Computed values

InSb15Br48 (Cm), (11-1) surface | r2SCAN+rVV10 | surface energy: 0.17 J/m²